At the MACE-MPA-0 (machine-learned potential) level, tetragonal GaCu3S4 (space group I-42m, tetragonal) shows a lowest optical phonon frequency at Γ (imaginary shown as negative) of 89.18 cm-1.